Computed values

Within PBEsol, Ag1 Ir1 La2 in R-3m is found to have a bulk modulus of 56 GPa.

Within rev-vdW-DF2, ordered Si2Se0.5S0.5 in P-1 (remark: doubtful: it relaxed to a cell whose proportions differ from the given one's by over 8%) is found to have a bulk modulus of 38 GPa.

Within vdW-DF2, Ba2 N1 Sb1 Sr1 in P4/mmm is found to have a bulk modulus of 38 GPa.

Ru2 Ta3 W1 in Imma was studied in PBEsol, where its bulk modulus equals 273 GPa.

Ga1 Ge3 In4 Zn4 in P1 was studied in SevenNet-l3i5 (machine-learned potential) (remark: doubtful: it relaxed to a cell whose proportions differ from the given one's by over 8%), where its bulk modulus equals 46 GPa.

ilmenite-type MgSnO3 in R-3 was studied in r2SCAN, where its bulk modulus equals 162 GPa.

Within PBEsol, Hf3In in P63/mmc is found to have a bulk modulus of 115 GPa.

Cu1 O1 S1 Sc1 in R-3m was studied in PBEsol, where its bulk modulus equals 137 GPa.

Within PBEsol, Ag2 Ba2 Cu2 S3 Se1 in Cm is found to have a bulk modulus of 58 GPa.

GaFe3N4 in P-43m was studied in PBEsol, where its bulk modulus equals 256 GPa.

Within PET-OMat-S (machine-learned potential), C2 Ca1 Ru2 in I4/mmm is found to have a bulk modulus of 107 GPa.

Within MACE-MPA-0 (machine-learned potential), Al6 Sc1 Zr1 in Fm-3m is found to have a bulk modulus of 98 GPa.

Within PBEsol, In3 Ir1 La3 Sn2 in P-62m is found to have a bulk modulus of 73 GPa.

Within PET-OMAD-S (machine-learned potential), C4 Nb1 Sc1 Ti1 Zr1 in Imma is found to have a bulk modulus of 224 GPa.

Within PET-OMat-S (machine-learned potential), Pd4 Si4 Sr1 in I4/m is found to have a bulk modulus of 104 GPa.

Within MACE-MPA-0 (machine-learned potential), Ag3 Au3 In2 in C2 is found to have a bulk modulus of 88 GPa.